First-principles data

We ran SevenNet-l3i5 (machine-learned potential) on a two-dimensional (2D) nanosheet of MoWTe4 (in-plane strain: +2%, biaxial) and found that its energy relative to the unstrained structure is 8.804 meV atom⁻¹ and its average in-plane stress (tensile positive) is 1.843 N/m.

When Sn5Ge3Si2 (Cm) (+1% biaxial strain in the (001) plane, other dimensions held) is calculated with PET-OMat-S (machine-learned potential), the energy relative to the unstrained structure is 2.026 meV atom⁻¹ and the average in-plane stress (tensile positive) is 1.081 GPa.

When 1T-HfSe2 (P-3m1) (-0.5% biaxial strain in the (0001) plane) is calculated with CHGNet 0.3.0+D3(BJ) (machine-learned potential), the energy relative to the unstrained structure is 0.266 meV atom⁻¹ and the average in-plane stress (tensile positive) is -0.307 GPa.

When alpha-germanium(II) telluride (R3m, No. 160) (ε_biax = +2% in the (0001) plane, all other strains zero) is calculated with DFT-LDA, the energy relative to the unstrained structure is 7.910 meV atom⁻¹ and the average in-plane stress (tensile positive) is 2.427 GPa.

When InGa3PAs3 (Pmm2) (+3% uniaxial strain along [010]) is calculated with GGA-PBE, the energy relative to the unstrained structure is 6.156 meV atom⁻¹ and the σ (uniaxial, tension positive) is 2.625 GPa.

We ran PET-OMat-S (machine-learned potential) on NiFeB2 (I-4m2, No. 119) (+3.6% isotropic strain within the (100) plane) and found that its energy relative to the unstrained structure is 25.16 meV atom⁻¹ and its average in-plane stress (tensile positive) is 13.33 GPa.

When Ti2PbBaO6 (P4/mmm, No. 123) (-2.25% isotropic strain within the (001) plane) is calculated with SevenNet-0 (machine-learned potential), the energy relative to the unstrained structure is 13.04 meV atom⁻¹ and the average in-plane stress (tensile positive) is -7.537 GPa.

We ran PET-OMat-S (machine-learned potential) on CoZnO2 (P3m1) (-3% biaxial strain in the (0001) plane, other dimensions held) (remark: not the ground state) and found that its energy relative to the unstrained structure is 21.18 meV atom⁻¹ and its average in-plane stress (tensile positive) is -9.366 GPa.

When GaInSeTe (Cm, No. 8) (+0.75% isotropic strain within the (100) plane) is calculated with PBE+D3(BJ), the energy relative to the unstrained structure is 0.621 meV atom⁻¹ and the average in-plane stress (tensile positive) is 0.515 GPa.

When rhombohedral germanium(II) selenide (-1% isotropic strain within the (0001) plane) is calculated with rSCAN (remark: doubtful: it relaxed to a cell whose proportions differ from the given one's by over 8%), the energy relative to the unstrained structure is 1.049 meV atom⁻¹ and the average in-plane stress (tensile positive) is -0.716 GPa.

We ran SevenNet-0 (machine-learned potential) on SnZrSr2O6 (C2/m, No. 12) (+1.5% isotropic strain within the (001) plane) and found that its energy relative to the unstrained structure is 4.827 meV atom⁻¹ and its average in-plane stress (tensile positive) is 3.643 GPa.

We ran GGA-PBE on SrMgS2 (R-3m) (+2% uniaxial strain along [11-20], other dimensions held) and found that its energy relative to the unstrained structure is 2.477 meV atom⁻¹ and its σ (uniaxial, tension positive) is 1.828 GPa.

When Ir3RuO8 (R-3, No. 148) (-0.8% isotropic strain within the (0001) plane) is calculated with AM05, the energy relative to the unstrained structure is 2.580 meV atom⁻¹ and the average in-plane stress (tensile positive) is -5.122 GPa.

When Mo4SrBa3O16 (P1, No. 1) (ε_biax = +1.5% in the (010) plane, all other strains zero) is calculated with r²SCAN, the energy relative to the unstrained structure is 3.386 meV atom⁻¹ and the average in-plane stress (tensile positive) is 2.132 GPa.

When BaSnZr2O6 (Pmm2) (-2.4% biaxial strain in the (010) plane) is calculated with GGA-PBE, the energy relative to the unstrained structure is 13.42 meV atom⁻¹ and the average in-plane stress (tensile positive) is -6.143 GPa.

When ZnCdMg2O4 (Pm, No. 6) (shear strain of +3.38% between the [001] and [010] directions) is calculated with GGA-PBEsol, the energy relative to the unstrained structure is 1.397 meV atom⁻¹ and the stress in shear is 1.034 GPa.

We ran GGA-PBEsol on AlGaAs2 (P-4m2) (-0.8% biaxial strain in the (001) plane) and found that its energy relative to the unstrained structure is 1.088 meV atom⁻¹ and its average in-plane stress (tensile positive) is -0.913 GPa.

We ran bond-order (force field) on Cd6Se5Te (R3, No. 146) (+3% axial strain along [0001] at fixed cross-section) and found that its energy relative to the unstrained structure is 6.152 meV atom⁻¹ and its σ (uniaxial, tension positive) is 2.355 GPa.

When Sr2NCl (strontium nitride chloride) (R-3m, No. 166) (-4.5% isotropic strain within the (0001) plane) is calculated with LAK, the energy relative to the unstrained structure is 39.39 meV atom⁻¹ and the average in-plane stress (tensile positive) is -6.094 GPa.

We ran PET-OMAD-S (machine-learned potential) on TiSO5 (Pnma, No. 62) (+1.6% isotropic strain within the (100) plane) and found that its energy relative to the unstrained structure is 3.442 meV atom⁻¹ and its average in-plane stress (tensile positive) is 2.469 GPa.

When Sc2AlBiO6 (R3) (+2% biaxial strain in the (0001) plane, other dimensions held) is calculated with GGA-PBEsol, the energy relative to the unstrained structure is 12.08 meV atom⁻¹ and the average in-plane stress (tensile positive) is 8.299 GPa.

We ran GGA-PBEsol on Ni4SiGe3 (Pmn2_1, No. 31) (+1.5% uniaxial strain parallel to [001]) (remark: doubtful) and found that its energy relative to the unstrained structure is 0.753 meV atom⁻¹.

We ran GGA-PBE on CSi3 (P3m1, No. 156) (+2.4% axial strain along [0001] at fixed cross-section) (remark: doubtful) and found that its energy relative to the unstrained structure is 8.132 meV atom⁻¹.

When Ga2In4P3As3 (Cm, No. 8) (-1% isotropic strain within the (001) plane) is calculated with GGA-PBEsol, the energy relative to the unstrained structure is 2.340 meV atom⁻¹ and the average in-plane stress (tensile positive) is -1.378 GPa.